When monoclinic Al4 Ca12 Fe3 O48 Sb1 Si4 Zr8 (C2, no. 5) is calculated with r2SCAN+U (remark: the magnetic order is undecided), the magnetic moment is 0.00 μB per atom.